{"compound": "wurtzite aluminum nitride", "system": "B–O complex (B(Al)–O(N)), charge 0, spin 1/2, about Cs symmetry, nucleus: Al with 4 N at 1.87 to 1.92 Å, 3.09 Å from the atom with the most spin, mean of 2 alike", "method": "PBEsol on HSE06 geometries", "remark": "the isotropic part lacks core polarization", "isotropic ²⁷Al hyperfine coupling a [MHz]": 19.1, "axial ²⁷Al hyperfine coupling b (A∥ = a + 2b) [MHz]": 1.14}